Calculated properties

## the gas-phase dissociative ionization e⁻ + PtH → Pt + H⁺ + 2 e⁻
CCSD(T)//ωB97X-D3(BJ) results
remark: not checked against measurements; a ground state's spin is unsure
reaction threshold energy from thermochemistry at 0 K: 17.08 eV

## gas-phase dissociative ionization e⁻ + SiCl4(NHMe2) → SiCl3(NHMe2) + Cl⁺ + 2 e⁻
r²SCAN-D4//ωB97X-D3(BJ) results
remark: not checked against measurements
reaction threshold energy from thermochemistry at 0 K: 17.09 eV

## gas-phase dissociative ionization e⁻ + BCl(NMe3) → BCl⁺ + NMe3 + 2 e⁻
ωB97M-V//ωB97X-D3(BJ) results
remark: not checked against measurements
reaction threshold energy from thermochemistry at 0 K: 10.44 eV

## the gas-phase dissociative ionization e⁻ + MoOCl(NMe2) → MoO(NMe2)⁺ + Cl + 2 e⁻
ωB97M-V//ωB97X-D3(BJ) results
remark: not checked against measurements; a ground state's spin is unsure
reaction threshold energy from thermochemistry at 0 K: 11.59 eV

## gas-phase dissociative electron attachment e⁻ + ZnEt(SiMe3) → Zn(SiMe3) + C2H5⁻
ωB97M-V//ωB97X-D3(BJ) results
remark: not checked against measurements
reaction threshold energy from thermochemistry at 0 K: 2.96 eV

## dipolar dissociation (DD) channel e + C2H5Cl → H⁻ + [CH2ClCH2]⁺ + e (gas phase, rearranged cation), parent molecule: chloroethane
CCSD(T)//ωB97X-D3(BJ) results
remark: not checked against measurements
reaction threshold energy from thermochemistry at 0 K: 11.26 eV

## the gas-phase dissociative electron attachment e⁻ + Ru(Me-amd)2(CO) → Ru(Me-amd)(CO) + Me-amd⁻, Me-amd: N,N'-dimethylacetamidinato
B2GP-PLYP-D3(BJ)//ωB97X-D3(BJ) results
remark: not checked against measurements
reaction threshold energy from thermochemistry at 0 K: 2.07 eV

## the gas-phase ion-pair formation e⁻ + Ir(EtCp)(C2H4)2 → Ir(EtCp)(C2H4)⁻ + C2H4⁺ + e⁻
PBE0-D3(BJ)//ωB97X-D3(BJ) results
remark: not checked against measurements
reaction threshold energy from thermochemistry at 0 K: 11.59 eV

## the gas-phase dissociative electron attachment e⁻ + RuFCl → RuF + Cl⁻
PBE0-D3(BJ)//ωB97X-D3(BJ) results
remark: not checked against measurements
reaction threshold energy from thermochemistry at 0 K: 0.79 eV

## gas-phase EI fragmentation pathway SiCl2I2 + e⁻ → SiCl2I + I⁺ + 2e⁻
PBE0-D3(BJ)//ωB97X-D3(BJ) results
remark: not checked against measurements
reaction threshold energy from thermochemistry at 0 K: 13.31 eV

## gas-phase EI fragmentation pathway SO2Cl + e⁻ → SO2 + Cl⁺ + 2e⁻
PBE0-D3(BJ)//ωB97X-D3(BJ) results
remark: not checked against measurements
reaction threshold energy from thermochemistry at 0 K: 13.73 eV

## H-atom loss on electron ionization of gaseous W(O)H (products: WO⁺ + H + 2 e⁻)
ωB97M-V//ωB97X-D3(BJ) results
remark: not checked against measurements
reaction threshold energy from thermochemistry at 0 K: 10.74 eV

## F⁻ formation from CF3OCF=CF2 by gas-phase DEA with CF3OCCF2 as the neutral co-product, parent molecule: perfluoro(methyl vinyl ether)
ωB97M-V//ωB97X-D3(BJ) results
remark: not checked against measurements
reaction threshold energy from thermochemistry at 0 K: 1.98 eV

## Cl⁻ production by DEA to gas-phase ReCl3 with ReCl2 as the neutral fragment
B2GP-PLYP-D3(BJ)//ωB97X-D3(BJ) results
remark: not checked against measurements
reaction threshold energy from thermochemistry at 0 K: -0.17 eV

## gas-phase dissociative electron attachment e⁻ + MoCpF → MoCp + F⁻
B2GP-PLYP-D3(BJ)//ωB97X-D3(BJ) results
remark: not checked against measurements
reaction threshold energy from thermochemistry at 0 K: 3.28 eV

## gas-phase electron-impact dissociative ionization Co(SiH3)(CO) + e⁻ → SiH3⁺ + Co(CO) + 2e⁻
B2GP-PLYP-D3(BJ)//ωB97X-D3(BJ) results
remark: not checked against measurements
reaction threshold energy from thermochemistry at 0 K: 10.93 eV

## gas-phase dissociative electron attachment e⁻ + WO2H(OiPr) → WO2H + OiPr⁻
ωB97M-V//ωB97X-D3(BJ) results
remark: not checked against measurements
reaction threshold energy from thermochemistry at 0 K: 3.39 eV

## electron-induced ionization and fragmentation of an isolated Ga(OAc) molecule into atomic gallium and a rearranged OAc⁺ ion (2 outgoing electrons)
PBE0-D3(BJ)//ωB97X-D3(BJ) results
remark: not checked against measurements
reaction threshold energy from thermochemistry at 0 K: 12.39 eV

## the gas-phase dissociative ionization e⁻ + CF3SH → CF3 + SH⁺ + 2 e⁻, parent molecule: trifluoromethanethiol
ωB97M-V//ωB97X-D3(BJ) results
remark: not checked against measurements
reaction threshold energy from thermochemistry at 0 K: 13.74 eV

## electron-impact ion-pair formation from gas-phase GeH2(NH3) producing GeH2⁻ and NH3⁺
ωB97M-V//ωB97X-D3(BJ) results
remark: not checked against measurements
reaction threshold energy from thermochemistry at 0 K: 9.98 eV

## the gas-phase dissociative ionization e⁻ + CH2CN → CHCN + H⁺ + 2 e⁻, parent molecule: cyanomethyl radical
PBE0-D3(BJ)//ωB97X-D3(BJ) results
remark: not checked against measurements
reaction threshold energy from thermochemistry at 0 K: 17.90 eV

## F⁻ production by DEA to gas-phase RuOF2 with RuOF as the neutral fragment
r²SCAN-D4//ωB97X-D3(BJ) results
remark: not checked against measurements; a ground state's spin is unsure
reaction threshold energy from thermochemistry at 0 K: 1.26 eV

## gas-phase dissociative ionization e⁻ + PCl2(OEt) → PCl2 + OEt⁺ (rearranged) + 2 e⁻
CCSD(T)//ωB97X-D3(BJ) results
remark: not checked against measurements
reaction threshold energy from thermochemistry at 0 K: 10.12 eV

## gas-phase dissociative ionization e⁻ + AlMe2(OtBu) → AlMe(OtBu) + CH3⁺ + 2 e⁻
PBE0-D3(BJ)//ωB97X-D3(BJ) results
remark: not checked against measurements
reaction threshold energy from thermochemistry at 0 K: 13.36 eV

## dissociative electron ionisation of an isolated Ni(CO)3(PF3) molecule into Ni(CO)2(PF3)⁺, neutral CO and 2 outgoing electrons
ωB97M-V//ωB97X-D3(BJ) results
remark: not checked against measurements; far from the other functionals; the double hybrid and the other functionals disagree
reaction threshold energy from thermochemistry at 0 K: 8.75 eV

## gas-phase dissociative electron attachment e⁻ + ZnEt(OEt) → ZnEt⁻ + OEt
r²SCAN-D4//ωB97X-D3(BJ) results
remark: not checked against measurements; a structure keeps a stray imaginary mode
reaction threshold energy from thermochemistry at 0 K: 2.79 eV

## O⁻ production by DEA to gas-phase NbO2F with NbOF as the neutral fragment
CCSD(T)//ωB97X-D3(BJ) results
remark: not checked against measurements; some of this molecule's thresholds have a large triples correction
reaction threshold energy from thermochemistry at 0 K: 5.52 eV

## gas-phase dissociative ionization e⁻ + B(vinyl)2 → B(vinyl)⁺ + C2H3 + 2 e⁻
PBE0-D3(BJ)//ωB97X-D3(BJ) results
remark: not checked against measurements
reaction threshold energy from thermochemistry at 0 K: 12.69 eV

## gas-phase negative ion formation via e⁻ + TeO2F → TeO2⁻ + F
r²SCAN-D4//ωB97X-D3(BJ) results
remark: not checked against measurements
reaction threshold energy from thermochemistry at 0 K: 0.36 eV

## gas-phase dissociative ionization e⁻ + AlMe(OtBu) → AlMe⁺ + OtBu + 2 e⁻
r²SCAN-D4//ωB97X-D3(BJ) results
remark: not checked against measurements
reaction threshold energy from thermochemistry at 0 K: 11.14 eV

## dissociative electron ionisation of an isolated Ni(CO)2(PH3) molecule into Ni(CO)(PH3)⁺, neutral CO and 2 outgoing electrons
r²SCAN-D4//ωB97X-D3(BJ) results
remark: not checked against measurements; the double hybrid and the other functionals disagree
reaction threshold energy from thermochemistry at 0 K: 9.15 eV

## polar dissociation of an isolated CF3CF2CHF2 molecule to CHF2CF2⁺ and CF3⁻ by electron impact, parent molecule: 1,1,1,2,2,3,3-heptafluoropropane
PBE0-D3(BJ)//ωB97X-D3(BJ) results
remark: not checked against measurements
reaction threshold energy from thermochemistry at 0 K: 11.18 eV